Computed values

| Compound | Symmetry | System | Method | Result |
|---|---|---|---|---|
| IrRh2Pt | P4/mmm | (110) surface, 9.6 Å film | HSE06 | DOS near E_F (about ±0.2 eV) 0.915 states/eV per atom |
| tetragonal Ba2Cd intermetallic | I4/mmm | (110) surface, film 17.8 angstroms in thickness | HSE06 | DOS near E_F (about ±0.2 eV) 0.917 states/eV per atom |
| tetragonal CaCo4In6 intermetallic | I-42m | - | PBEsol+DMFT | maximum PM-phase persistent d-shell moment 0.612 μ_B; largest instantaneous d-shell magnetic moment 1.506 μ_B; quasiparticle mass enhancement 1.869 |
| trigonal Ge2Si | P-3m1 | phosphorus substitutional on silicon (P_Si) (next to 3 Ge and 1 Si), 1 out of 12 | HSE06 | calculated widest band gap in the vicinity of the Fermi level 0.667 eV; calculated energy gap between occupied and unoccupied states 0.000 eV |